Calculated properties

At the r²SCAN level, Ga₄Al₃N₇ (R3m) shows a single-crystal elastic constant C13 of 77.05 GPa, a single-crystal elastic constant C33 of 623.1 GPa, a single-crystal elastic constant C44 of 158.1 GPa, a Poisson's ratio (Hill) of 0.210, a polycrystalline longitudinal elastic wave velocity vl of 9.109 km s⁻¹ and a transverse wave speed cT in a polycrystalline solid of 5.521 km s⁻¹.